We ran PET-OMat-S (machine-learned potential) on Ba<sub>2</sub>Sb (space group I4/mmm, no. 139) (uniaxial [110] strain of -1%) and found that its E<sub>strained</sub> − E<sub>unstrained</sub> is 0.496 meV/atom and its uniaxial normal stress (compression negative) is -0.368 GPa.
We ran PBEsol on BaTe (space group Pm-3m) (-1% biaxial strain in the (001) plane) and found that its E<sub>strained</sub> − E<sub>unstrained</sub> is 2.352 meV/atom and its avg. in-plane stress (+ = tension) is -0.980 GPa.
When CuInTe2 (space group I-42d) (-3% uniaxial strain along [100], other dimensions held) is calculated with PBEsol, the E<sub>strained</sub> − E<sub>unstrained</sub> is 5.861 meV/atom and the uniaxial normal stress (compression negative) is -2.150 GPa.
We ran HSE06 on Cu3SbS4 (space group P-43m) (-2.4% uniaxial strain along [111]) and found that its E<sub>strained</sub> − E<sub>unstrained</sub> is 3.792 meV/atom and its uniaxial normal stress (compression negative) is -2.544 GPa.
When Ga<sub>3</sub>BP<sub>4</sub> (space group P-4m2, no. 115) (+0.75% (001) biaxial strain) is calculated with r²SCAN, the E<sub>strained</sub> − E<sub>unstrained</sub> is 1.149 meV/atom and the avg. in-plane stress (+ = tension) is 1.345 GPa.
When BaLaAgS<sub>3</sub> (space group Cmcm, no. 63) (+3% uniaxial deformation along [001], cell otherwise fixed) is calculated with r²SCAN, the E<sub>strained</sub> − E<sub>unstrained</sub> is 5.903 meV/atom and the uniaxial normal stress (compression negative) is 2.279 GPa.
When dicobalt boride (Co<sub>2</sub>B) (space group I4/mcm, no. 140) (+1.6% equibiaxial strain in (001), other strain components zero) is calculated with MACE-MPA-0 (machine-learned potential), the E<sub>strained</sub> − E<sub>unstrained</sub> is 7.490 meV/atom and the avg. in-plane stress (+ = tension) is 8.372 GPa.
When CsRbTe (space group P4/nmm, no. 129) (+3% equibiaxial strain in (001), other strain components zero) is calculated with r²SCAN, the E<sub>strained</sub> − E<sub>unstrained</sub> is 7.845 meV/atom and the avg. in-plane stress (+ = tension) is 0.706 GPa.